1. Mo2Co3Pt (P-6m2): HSE06 hybrid DFT (remark: doubtful; without LO-TO splitting) highest-frequency Γ mode without LO–TO splitting 438 cm⁻¹
2. Mg2SSe (R-3m), at 5 GPa: DFT (PBEsol) (remark: without LO-TO splitting) highest-frequency Γ mode without LO–TO splitting 366 cm⁻¹
3. AgMn2InTe4 (I-42m), (001) biaxial strain, ε = -1.5%: HSE06 hybrid DFT calculated lowest direct band-gap energy E_dir 2.069 eV, maximum spin magnetic moment on a single atom 4.597 μB, strain energy Es 1.834 meV/atom, mean in-plane stress σ∥ (positive = tensile) -0.603 GPa
4. tetragonal Pt2Si, (100) biaxial strain, ε = +2.4%: DFT (PBEsol) lowest optical phonon frequency at Γ (imaginary shown as negative) 122.3 cm⁻¹
5. TiCuAl2 (R3m): optB86b-vdW calculated band gap Eg 0.00 eV
6. SrSnTe2 (R-3m): DFT (PBEsol) c13 32.50 GPa, c33 62.19 GPa, c44 37.06 GPa, Poisson's ratio (Voigt–Reuss–Hill average) 0.263, aggregate compressional wave velocity VP 3.545 km s⁻¹, shear sound speed (polycrystalline) 2.010 km s⁻¹
7. Si (C2/m), (001) biaxial strain, ε = +3%: HSE06 hybrid DFT calculated lowest direct band-gap energy E_dir 0.739 eV [observed: unstrained Si (phase not stated): smallest direct gap 3.4 eV (4.2 K, at the Γ point)]
8. Pb4CdSTe4 (R-3m), (0001) biaxial strain, ε = +0.8%: r²SCAN+SOC calculated band gap Eg 0.25 eV
9. LaHgS2 (Pmma), on the lattice of LaAuS2: r²SCAN+SOC density of electronic states g(E) within roughly 0.2 eV on either side of the Fermi level 0.632 states/eV per atom
10. Bi4S5Te (C2/m): DFT (PBEsol) Debye temperature from elastic wave velocities 160.3 K, harmonic mean of the directional hole effective masses 0.273 m₀
11. MgSc2CSb (P4/mmm): optB86b-vdW volume per atom 17.9 A^3/atom
12. Al5BN6 (P31m), +1% uniaxial strain along [0001]: r2SCAN meta-GGA unit-cell edge length a 5.227 Å, lattice parameter c 4.876 Å, theoretical density 3.307 g/cm^3, ⟨dNN⟩ 1.766 Å, shortest B–neighbor distance in the first coordination shell 1.615 Å, longest B–X distance (X = first-shell neighbor) 1.646 Å
13. HfZr2N (C2), [100] axis strained by +1%, remaining dimensions unchanged: DFT (PBEsol) density of electronic states g(E) within roughly 0.2 eV on either side of the Fermi level 0.595 states/eV per atom, strain energy Es 1.265 meV/atom, uniaxial normal stress (compression negative) 2.341 GPa
14. RuIn3 (P42/mnm), (110) biaxial strain, ε = +2%: DFT (PBEsol) volume per atom 22.6 A^3/atom
15. Zr2As (I4/mmm), at 8 GPa: SOGGA11 volume per atom 18.8 A^3/atom
16. Ca3Mg3Ge2O2 (Fmm2): r2SCAN meta-GGA density of electronic states g(E) within roughly 0.4 eV on either side of the Fermi level 0.074 states/eV per atom, maximum phonon frequency at Γ (simulation cell) 446.5 cm⁻¹, E_mix (ref. Ca3GeO and Mg3GeO, both Imma) 25.62 meV/atom
17. KFeO6Cl (P312): DFT (PBEsol) E_form -0.58 eV per atom
18. PbSi5 (C2/m), (001) biaxial strain, ε = +2.4%: B3PW91 calculated band gap Eg 1.03 eV
19. In2P2S2Te3Se3 (P1): DFT-LDA (remark: doubtful: it includes the strain energy of another functional's geometry) E_mix (ref. InPSSe3 and InPSTe3, both P1) 12.78 meV/atom
20. NiAuBi3 (P21/m): HISS volume per atom 24.5 A^3/atom
21. La2AgGa3 (P3m1): r2SCAN meta-GGA (remark: doubtful) electrical resistivity at 300 K 85.6 μΩ·cm
22. B2 CoHf (Pm-3m): DFT (PBEsol) total magnetic moment per atom 0.29 μB per atom
23. HgInAlTe4 (I-4): SCAN (remark: doubtful: it includes the strain energy of another functional's geometry) E_form -0.40 eV per atom
24. Hf3Sb (Pm-3n): r²SCAN+D3(BJ) E_form -0.32 eV per atom